Computed values

r2SCAN+rVV10 with HSE06 band edges predicts that a substitutional sulfur impurity at the chlorine site in ordered Hg0.25Cd0.75Cl2 in R-3m, rhombohedral (Wyckoff position 18h (0.16, 0.84, 0.58)) has a 0–0 transition energy for electron capture starting from charge state 0 of 2.21 eV, a reorganisation energy λ for electron capture by a centre of charge 0 of 0.71 eV, a ⟨ħω⟩ (e⁻ capture, initial q = 0) of 21 meV, a lower bound on the Huang–Rhys factor S for electron capture in charge state 0 of 34.0, a classical electron capture barrier ΔEb (initial charge 0) of 0.80 eV and a photoluminescence peak energy for radiative recombination of a conduction-band electron with the defect in charge state 0 of 1.50 eV.